Simulation summary

Within DFT (r2SCAN), ReCoCu2AuGe (P21/m) is found to have a crystal density of 12.93 g cm⁻³, a decomposition energy (negative if stable) of 156 meV atom⁻¹, a cohesive energy of 4.46 eV atom⁻¹ and a N(E_F) of 0.41 per eV per atom.
Sr5ZnP4 (Cmcm) (NSP calculation) was studied in DFT (r2SCAN), where its crystal density equals 3.53 g cm⁻³, its cohesive energy equals 3.56 eV atom⁻¹ and its N(E_F) equals 0.101 per eV per atom.